{"formula": "AgBi(SeO4)2", "sg": "#82", "xc": "r²SCAN", "electrons per atom (filled shells, Se 4p)": 1.4, "band centre from the valence band top (filled shells, Se 4p) [eV]": -6.74, "electrons per atom (filled shells, O 2p)": 4.9, "band centre from the valence band top (filled shells, O 2p) [eV]": -3.64}
{"formula": "Ni(UO2)2(PO4)2·12H2O", "sg": "#2", "xc": "r2SCAN+U+rVV10", "mean Bader charge (Ni) [e]": 1.42, "mean Bader charge (U) [e]": 3.11, "mean Bader charge (H) [e]": 0.64, "mean Bader charge (P) [e]": 3.88, "mean Bader charge (O) [e]": -1.28}
{"formula": "YPd4GaAl2", "sg": "#166", "xc": "r²SCAN", "electrons per atom (filled shells, Ga 4p)": 2.1, "band centre from the Fermi level (filled shells, Ga 4p) [eV]": -4.62, "electrons per atom (filled shells, Al 3p)": 2.2, "band centre from the Fermi level (filled shells, Al 3p) [eV]": -3.34}
{"formula": "Zr2Si2TeS", "sg": "P4mm", "xc": "r²SCAN", "colour CIELAB (L*)": 70, "colour CIELAB (a*)": 0.00, "colour CIELAB (b*)": -1, "colour CIELAB (C*)": 1}
{"formula": "NbCu3Zn2", "sg": "P4/mmm", "xc": "r²SCAN", "wavelength (dip in reflectance) [nm]": 560, "reflectance (dip in reflectance) [%]": 38}
{"formula": "CsBSe3", "sg": "#9", "xc": "HSE06", "calculated band gap [eV]": 2.6}
{"formula": "Sc2Au8Ga", "sg": "Immm", "xc": "r²SCAN", "electrons per atom (filled shells, Ga 4p)": 2.6, "band centre from the Fermi level (filled shells, Ga 4p) [eV]": -4.25}
{"formula": "beryllium selenide", "sg": "#136", "xc": "HSE06", "calculated band gap [eV]": 3.7, "measured": "BeSe (F-43m): band gap 4.0 eV"}
{"formula": "Mn5W(PO4)6", "sg": "#1", "xc": "r2SCAN+U", "electron effective mass [m_e]": 2.50}
{"formula": "Zr2Ir", "sg": "#62", "xc": "r²SCAN", "mean Bader basin volume (Zr) [Å³]": 15.3, "mean Bader basin volume (Ir) [Å³]": 31.0}
{"formula": "Ti4VMn5", "sg": "#123", "xc": "r²SCAN", "permittivity at 633 nm (ε1)": 3.9, "permittivity at 633 nm (ε2)": 17}
{"formula": "La2MgRh3As4", "sg": "#115", "xc": "r²SCAN", "formation energy [eV/atom]": -1.1}
{"formula": "NdPdAs", "sg": "P63/mmc", "xc": "r²SCAN", "resistivity times mean free path along worst axis [×10⁻¹⁶ Ω m²]": 111}
{"formula": "C15H16O3S", "sg": "#7", "xc": "r2SCAN+rVV10 shifted to the HSE06 gap", "onset of direct absorption at 1 per μm [eV]": 4.27, "calculated onset above band gap [eV]": 0.07, "onset of direct absorption at 10 per μm [eV]": 4.37, "direct absorption at 589 nm [per μm]": 0.00, "efficiency of an ideal solar cell 0.5 μm thick by direct absorption [%]": 0.0}
{"formula": "LaFe2AsN", "sg": "Cmcm", "xc": "r²SCAN", "elastic constant (C44) [GPa]": 74.8, "elastic constant (C55) [GPa]": 79.1, "elastic constant (C66) [GPa]": 76.9}
{"formula": "LaAu2Al4Ge", "sg": "#129", "xc": "r²SCAN", "mean interband ε2 from 800 to 2500 nm": 30}